Calculated properties

monoclinic InGaZnO4 (IGZO) [#10], substitutional Si on the Ga site neighboring a Zn vacancy, Ga and Zn ordered in rows, charge 0, spin 1/2, about C1 symmetry by DD-PBE0 on HSE06 geometries (remark: this charge is never the stable one) → spin population summed over all Ga atoms -0.01 electrons, spin population summed over all In atoms 0.00 electrons, spin population summed over all O atoms 1.01 electrons, spin population summed over all Si atoms 0.00 electrons, spin population summed over all Zn atoms 0.01 electrons
(110) 180° DW in the tetragonal phase of BaTiO3, at -2% biaxial strain across the polar axis by r2SCAN (remark: the same calculation in r2SCAN+rVV10 missed its lab check) → domain wall thickness 2ξ from a hyperbolic tangent fit 3.0 Å
Cl adsorbed on clean cubic TaN(100), coverage 20.8 nm⁻², reaction Cl(g) → Cl(surface), 0.77 nm² cell by RPBE//r2SCAN+rVV10 (remark: not checked against measurements; a rebuilt layer, which a real surface needn't reach; r2SCAN+rVV10's magnetism here may be an artefact; the slab may be too thin; the starting surface has a lower form) → avg. reaction energy, zero to current coverage -3.01 eV
zinc-blende aluminum arsenide [#216], substitutional Sn on the Al site, charge +1, no free-carrier scattering, 1e20 defects/cm³ by HSE06 (partly with r2SCAN force constants) + T-matrix and Boltzmann transport (remark: the same calculation in r2SCAN missed its lab check on dopants that give free carriers; the defect's scattering is probably a little low) → lattice thermal conductivity at 300 K with defect scattering from force-constant changes only 83.6 W/m-K
polar o-phase of HfO2 (Pca2₁), (001) film at -3% biaxial strain, uniform polarization reversal through the tetragonal structure by r2SCAN (remark: not checked against measurements) → energy barrier to polarisation reversal, ΔEb 92.5 meV per formula unit, half the switched polarization along c 62.0 μC/cm²
organosilicate glass (SiCOH) with one methyl group to each Si (modelled as Si22C22O33H66), reaction Si-O + H2O → Si-OH + H-O of one molecule with one Si-O bond, at one 1.63 Å bond picked as typical, with the attacked Si bonded to 3 O and 1 C, and the leaving O to 2 Si at an angle of 148° to the bond by r2SCAN+rVV10 (remark: the glass is a bond-switching model; rough, as the saddle's unstable mode wasn't resolved) → ZPE(TS) − ZPE(free gas) − ZPE(empty glass) 0.02 eV
amorphous multicomponent oxide with In, Ga and Zn cations in a mole ratio of 1:3:2, In atom (bonded to 6 O at 2.04 to 2.62 Å), defect-free, quenched sample 5 by r2SCAN (remark: such values missed their lab check, which had only other elements; a learned potential made the glass) → QCC C_Q for In-115 -228 MHz, η (EFG) 0.78
gas-phase ion-pair formation e⁻ + ZnEtI → ZnEt⁺ + I⁻ + e⁻ by PBE0-D3(BJ)//ωB97X-D3(BJ) (remark: not checked against measurements) → minimum energy thermochemically required for the reaction at 0 K 7.44 eV
polar orthorhombic HfO2 (space group 29) with cation-site Sr at 3.12% and compensating O vacancies on 1.56% of the O sublattice, (111) film at -2% biaxial strain, one quasi-random Hf31SrO63 cell by r2SCAN+rVV10 → average AIM (Bader) charge of Sr 1.58 e, average AIM (Bader) charge of Hf 2.72 e, average AIM (Bader) charge of O -1.36 e
one nickel atom incorporated in MnP-type RhSi at the silicon lattice site 2.6 Å below the (011) surface terminated by silicon, axes b < a < c by RPBE on rescaled rev-vdW-DF2 geometries (remark: the same calculation in rev-vdW-DF2 missed its lab check on pure metals) → formation energy of substitutional Ni with respect to elemental solid Si and ferromagnetic bulk Ni 2.57 eV, energy change on moving the impurity to this site from an equivalent site 4.2 Å below the surface -0.02 eV
the reactant complex of the gas-phase protolysis RhCl(CO)2 + H2O2 → Rh(OOH)(CO)2 + HCl, singlet by PBE0-D3(BJ)//ωB97X-D3(BJ) (remark: not checked against measurements) → ΔH_298 with respect to the isolated reactants -102.6 kJ/mol
cyclo[C(CH2)CHCHCHCH]_ad + O_ad → cyclo[C(CH)CHCHCHCH]_ad + OH_ad on the (111) surface of Rh by optB88-vdW//rev-vdW-DF2 (remark: the same calculation in rev-vdW-DF2 missed its lab check) → reaction barrier referenced to the separately adsorbed reactants 1.71 eV
sandwich of non-crystalline ZrO2 between TiN(001) slabs (oxygen content raised by 5.2 atoms per nm²), Ti atom (bonded to 3 O at 1.92 to 2.08 Å and 4 N at 2.24 to 2.37 Å; bonded to the added O; 0.6 Å outside the electrode's outer plane) at interstitial O (1.7 Å into the amorphous ZrO2 from the electrode's outer plane) in a stack by r2SCAN ΔSCF (remark: atoms' shifts narrowly missed their lab check; one small model of the interface; includes a wider rearrangement of the stack; atoms move off their sites) → Ti 2p3/2 core-level binding energy referenced to EF and calibrated against one experimental peak 456.46 eV, EB(Ti 2p) − mean EB(Ti 2p, defect-free electrode interior) 1.38 eV
gas-phase reaction Ti(NEt2)(OMe)3 → Ti(NEt2)(OMe)2 + OMe by a collision-limit estimate on r2SCAN-D4//PBE0-D3(BJ) (remark: not checked against measurements) → upper bound on log10(k∞/s⁻¹) at 200 °C -24.9, upper bound on log10(k∞/s⁻¹) at 300 °C -17.2, upper bound on log10(k∞/s⁻¹) at 400 °C -11.7
tetragonal (P42/nmc) HfO2 with Y on 3.12% of the cation sites and Ta on 3.12% of the cation sites, stress-free, one quasi-random Hf30YTaO64 cell by r2SCAN+rVV10 → ECN(O) 3.3, average bond length of O 2.133 Å
dissociation of adsorbed SiCl2N(CH3)2 into adsorbed N(CH3)2 and SiCl2 on Si-terminated ZrSi2(021) (lattice parameters c < a < b) by optB88-vdW//rev-vdW-DF2 (remark: not checked against measurements) → reaction energy relative to isolated adsorbed species, without coadsorbate interactions -0.44 eV
Pb-atom interstitial in amorphous SiCN:H film material with hydrogen concentration of 39 at.%, mean over cells' lowest sites by r2SCAN (remark: not checked against measurements; the glass is a bond-switching model) → ε(0/2+) − Ev 0.94 eV
glassy Hf2Si2O5N2, reaction Si-N + NH3 → Si-NH2 + H-N of one molecule with one Si-N bond, at one 1.78 Å bond picked for a low transition state, with the attacked Si bonded to 2 O and 2 N, and the leaving N to 1 Si and 3 Hf at angles of 98°, 112° and 136° to the bond by r2SCAN+rVV10 (remark: not checked against measurements; a learned potential made the glass; other bonds change too; the search is unsure in glasses with a metal) → pre-reactive complex energy relative to the separated reactants (free molecule and empty glass) -0.60 eV
reaction Al(CH3CH(CH2)CH3)2(CH3)* → Al(CH3CH(CH2)CH3)2* + CH3* on Al-terminated Al3Ta(110) by r2SCAN+rVV10//rev-vdW-DF2 (remark: the same calculation in rev-vdW-DF2 missed its lab check; a bond is so stretched that an adsorbate may be little more than its pieces) → ETS − EIS, with the adsorbed reactant as initial state 0.50 eV
amorphous ternary oxide containing indium and zinc in a mole ratio of 5 to 1, O atom (bonded to 3 In; 3.39 Å from the defect) at interstitial H (charge -1; as a hydroxyl; nearest metals Zn at 2.1 Å, In at 2.5 Å, In at 2.5 Å, In at 2.6 Å and In at 3.2 Å) by HSE06 on r2SCAN geometries (remark: such values missed their lab check; a learned potential made the glass; it may ionize in a larger cell; metals trap two of the electrons, and in HSE06 such forms are almost never as stable as charge +1) → NQCC C_Q for ¹⁷O 3.12 MHz
bare TiN(100) surface, H2O adsorbed on a full inhibitor layer of 3-hexyne (bound by hexyne → C6H9* + ½ H2; 2.8 per nm²), 1.78 nm² cell by r2SCAN+rVV10 → Δμ per cell on adsorption (positive for positive end outward) 0.11 e Å, ΔΦ_ads -0.11 eV, zero-point energy correction to the adsorption energy 0.11 eV, harmonic adsorption entropy at 250 °C and 1 bar -155 J/(mol K)
Cl_i defect in amorphous In-Zn oxide, cation ratio In:Zn = 2:1, at a site where it rests at charge -1 as a chloride ion, with Cl bonded to In at 2.60 Å, In at 2.81 Å, In at 2.86 Å, In at 2.86 Å, Fermi level at the conduction band minimum, against ½Cl2 by HSE06 (relaxed in HSE06) (remark: a learned potential made the glass; not checked against measurements; one site in one model) → E_f (q = -1) -0.72 eV
N_Se in free-standing monolayer InSe by dielectric-dependent range-separated hybrid r2SCAN → stable defect charge q (EF = midgap) 0.00 e, upper limit of the stable charge-state range 1 e, lowest thermodynamically stable charge state -1 e
copper in place of an tantalum atom in amorphous Ru37Ta37N26, mean over sites by RPBE on r2SCAN geometries (remark: not checked against measurements; a learned potential made the glass; some hops don't start from their lowest state; some hops differ from the host atom's; only 2 sites gave a value; sites were chosen for an easy hop of the host's atom) → attractive interaction energy with a neighbouring Ta vacancy (negative if repulsive) -0.36 eV, Ea(vacancy hop) − Ea(Ta self-hop), from barrier difference minus vacancy binding -0.84 eV
missing oxygen atom in amorphous In-Ga-Zn oxide with In, Ga and Zn in the atomic ratio 2:3:1, Fermi level at the conduction band minimum, against ½O2 by HSE06 (relaxed in HSE06) (remark: a learned potential made the glass; not checked against measurements; some of its traps are shallow in r2SCAN, and may ionise in a larger cell) → standard deviation of the defect formation energy across sites (q = 0) 0.47 eV
amorphous ternary oxide containing indium and gallium in a mole ratio of 1 to 2, O atom (bonded to 3 Ga; 3.52 Å from the defect) at an O vacancy holding two H (charge +2; as one H on metal and a hydroxyl; the missing O was bonded to 4 Ga; nearest metals Ga at 1.8 Å, Ga at 2.0 Å, Ga at 2.2 Å, Ga at 2.2 Å and Ga at 3.3 Å) by LAK on r2SCAN geometries (remark: such values missed their lab check; a learned potential made the glass) → NQCC C_Q for ¹⁷O 6.49 MHz
Ruddlesden-Popper Sr3Ti2O7 with 1 Pb for Sr in 2 formula units, stress-free, space group P1, the ideal Ruddlesden-Popper cell's axes a ≤ b by PBEsol on r2SCAN+rVV10 geometries (remark: this method missed its lab check) → aa component of the electronic dielectric tensor 6.05, electronic dielectric constant ε∞ along b 5.97, electronic (ion-clamped) permittivity along c 5.71
wurtzite AlN [P63mc], interstitial Si, charge +2, no free-carrier scattering, 1e20 defects/cm³ by HSE06 (partly with r2SCAN force constants) + T-matrix and Boltzmann transport (remark: the same calculation in r2SCAN missed its lab check on dopants that give free carriers; the defect's scattering is probably a little low; rough, as a distortion around the defect is nearly unstable) → mean phonon scattering rate at 2 THz due solely to defect-induced IFC changes 27 ns⁻¹, mean phonon scattering rate at 3 THz due solely to defect-induced IFC changes 39 ns⁻¹, mean phonon scattering rate at 4 THz due solely to defect-induced IFC changes 31 ns⁻¹, mean phonon scattering rate at 6 THz due solely to defect-induced IFC changes 130 ns⁻¹, mean phonon scattering rate at 8 THz due solely to defect-induced IFC changes 190 ns⁻¹, mean phonon scattering rate at 12 THz due solely to defect-induced IFC changes 220 ns⁻¹
hexafluoroacetylacetone (enol) adsorbed on bare Ge(100), with buckled dimers (p(2×2)), coverage 0.78 per nm², intact by ωB97M-V//r2SCAN+rVV10 (remark: the same calculation in r2SCAN+rVV10 missed its lab check) → adsorbate binding energy Eb (more negative = stronger binding) -2.22 eV
an O vacancy near the interface of SiO2 on Si3N4, 0.2 Å into the amorphous Si3N4 from interface 1, at a site bonded to 2 Si by HSE06 (remark: one site in one model; shallow levels aren't counted; the carrier is trapped on other atoms nearby) → stable defect charge at EF − EV = 0, with EV that of a-Si3N4 0.00 e, thermodynamically stable charge state for EF at the a-Si3N4 CBM -1 e
gas-phase dissociative ionization e⁻ + W(NtBu)(NMe2)2 → W(NtBu)(NMe2) + NMe2⁺ + 2 e⁻ by PBE0-D3(BJ)//ωB97X-D3(BJ) (remark: not checked against measurements; a ground state's spin is unsure; the ion is taken intact, though it has a lower isomer) → minimum energy thermochemically required for the reaction at 0 K 12.55 eV
zinc-blende cadmium telluride, substitutional vanadium on the Cd site by HSE06 (remark: this method missed its lab check) → max. stable charge state q 1 e, lowest stable defect charge state 0.00 e